HSE06 ΔSCF gives an O atom (bonded to 2 Si at 1.61 to 1.64 Å with an angle of 140°; 3.5 Å from the defect's centre; 0.8 Å into the amorphous SiO2 from the Si/SiO2 interface at the channel's lower face) at a Si dangling bond (backed by three Si) (charge 0; spin moment 1 μB; 0.7 Å into the Si from the Si/SiO2 interface at the channel's lower face) in a stack of ZrO2/SiO2 on Si(001) (remark: atoms' shifts narrowly missed their lab check; one small model of the interface; the mean of any spin-split line) a core-level O 1s binding-energy shift (relative to the mean line inside the amorphous SiO2 on the channel's upper face without the defect) of -0.76 eV.